DFT results

| compound | symmetry | case | functional | remark | result |
|---|---|---|---|---|---|
| Mg₄Pd₅Au₄ | No. 12 | mercury on the gold site (site 1 of 2), 25% Hg substitution | TM | - | density of states within about 0.4 eV of the Fermi level 0.341 states/eV per atom |
| CrRh₆Ga | No. 123 | neutral chromium-on-gallium antisite, calculated in a cell of 32 atoms | DFT (r2SCAN) | - | density of states within about 0.4 eV of the Fermi level 0.918 states/eV per atom; spin polarisation near the Fermi level 24.08 %; net spin moment of the cell 6.657 μB; largest spin moment on one atom 2.700 μB |
| La₂YSb₂ | No. 127 | neutral antimony vacancy, calculated in a cell of 30 atoms | r2SCAN+SOC | - | density of states within about 0.4 eV of the Fermi level 0.949 states/eV per atom |
| MnIn | P4/mmm | - | PBEsol+SOC | - | density of states within about 0.4 eV of the Fermi level 0.664 states/eV per atom; largest spin moment on one atom 2.794 μB; largest orbital moment on one atom, in size 0.016 μB |
| TaCo₃ | No. 139 | palladium on the cobalt site (site 3 of 3), substitution level 1/24 | DFT-PBEsol | doubtful: the cells may be in different spin or electronic states, so their differences needn't come from the stated change | density of states within about 0.4 eV of the Fermi level 1.153 states/eV per atom; net spin moment of the cell 11.29 μB |
| TaW4Mo3 | Pmmm | Re substituting for Mo (site 1 of 2), 1 in 12 | hybrid DFT (HSE06) | - | density of states within about 0.4 eV of the Fermi level 0.335 states/eV per atom |
| HfPd₁₄Al | No. 123 | neutral palladium vacancy (site 3 of 5), calculated in a cell of 32 atoms | DFT (r2SCAN) | - | density of states within about 0.4 eV of the Fermi level 0.911 states/eV per atom |
| Ta7Nb5 | Cmmm | - | DFT-PBEsol | - | density of states within about 0.4 eV of the Fermi level 1.349 states/eV per atom |